* Mg6TlIn3 [P21/m], wavelength: 1240, thickness: 10: r2SCAN, for the best-conducting or the mean polarisation energy of the lowest plasmon for the best-conducting or the mean polarisation 11.24 eV